First-principles data

With r2SCAN+rVV10, we obtain for Na3SnBi2 [Fmmm] a net spin moment of 0.00 μB/atom.
Calculations on NaAgSbAs [Pna21, no. 33] (temperature: 900, bands: hse06, carriers: electrons, doping: 19) with perturbation theory (r2SCAN) yield a high-frequency dielectric constant used as input to AMSET of 14.3.
Calculations on TiWSi4 [P6422] with r²SCAN yield a shear modulus G of 156 GPa and a modulus of elasticity of 368 GPa.
Calculations on Bi2SiTe4 [R-3m] with r2SCAN+rVV10 yield an enthalpy of formation of -0.10 eV per atom.
Calculations on BaGa4Te7 (barium gallium telluride) [Pmn21, no. 31] (temperature: 300) with Boltzmann equation in r2SCAN yield a lattice thermal conductivity (κ_xx + κ_yy + κ_zz)/3 at 300 K (r2SCAN, BTE) of 0.58 W/(m K), a worst-direction phonon thermal conductivity k_ph at 300 K (Boltzmann transport, r2SCAN) of 0.38 W/(m K), a κ_ph anisotropy ratio (max/min, 300 K, r2SCAN-BTE) of 1.87, a mode-averaged phonon linewidth normalized by frequency at 300 K with the r2SCAN meta-GGA of 2.2 % and a wave-like tunneling fraction of the lattice thermal conductivity at 300 K calculated with r2SCAN of 19 %.
Calculations on YAsO3 [P21/c, no. 14] with r2SCAN+rVV10 yield a mass per unit volume of 5.56 g/cm3, a signed distance to the hull of all other phases (positive above) of 70 meV atom⁻¹ and an atomisation energy per atom of 5.84 eV per atom.
With r2SCANh, we obtain for rock-salt GaN [Fm-3m] a net spin moment of 0.00 μB/atom.
With HSE06, we obtain for Sm6ReO12 (samarium rhenium oxide) [P21/c, no. 14] (remark: 4f levels left out) a calculated minimum direct energy gap of 2.16 eV.
With r2SCAN+rVV10, we obtain for the (001) face of RbTlGa2Te3 (rubidium thallium gallium telluride) [P2/m, no. 10] (remark: may be polar) a specific surface energy of 0.64 J/m2.
Calculations on Zr [R-3m, no. 166] with r2SCAN+D4 yield a net spin moment of 0.00 μB/atom.
With r2SCAN+rVV10, we obtain for Ba3SiO [Pnma] an enthalpy of formation of -1.45 eV per atom.
With r2SCAN+rVV10, we obtain for γ'-MoC a mean atomic volume of 10.4 Å^3/atom.